Calculated properties

## CC(O)O adsorbed on Cu(111)
rev-vdW-DF2 results
shortest adsorbate-to-substrate C–Cu bond distance: 1.89 Å
shortest adsorbate-to-substrate O–Cu bond distance: 1.97 Å
adsorbate C–C bond length: 1.49 Å
maximum C–O bond distance in the adsorbate: 1.31 Å